Computed values

Crystal & Symmetry & System & Functional & Remark & Step dipole per period along the edge (positive values lower the work function) [D] \\
\hline
Ir & Fm-3m & step along [001] on the (110) surface, unreconstructed, one layer high, from the vicinal (650) surface with terraces 14.9 Å wide & r2SCAN+rVV10 on rescaled PBEsol geometries & rough, as it depends on the slab's thickness; such dipoles came out smaller than the few measured ones & 0.016 \\